Crystal, Space group, Functional, Magnetic moment [Bohr magnetons per atom]
intermetallic LuNiGa4, Cmcm, r²SCAN, 0.0
Lu6Al2C, P4/mmm, r2SCAN+rVV10, 0.0
Pt5Te4, P21/c, LDA, 0.0
titanium rhenium osmium silicide Ti3Re2OsSi3, Amm2, r²SCAN, 0.0